{"formula": "BiGaGe10O24", "sg": "Cmm2", "case": "carriers: electrons", "xc": "HSE06", "minimum vertical separation between the two lowest conduction bands near the CBM (HSE06) [eV]": 1.82, "minimum direct CB1–CB2 splitting near the CBM (HSE06, up to 5 eV) [eV]": 1.82}
{"formula": "RuAl(110) on Mo2C(111) (ζ-Fe2N structure)", "xc": "r2SCAN+rVV10", "work of interfacial separation per unit area [J/m²]": 3.60, "work of adhesion (capped at twice the metal surface energy) [J/m²]": 3.60, "Young's contact angle [degrees]": 70.5, "interfacial distance [Å]": 1.66}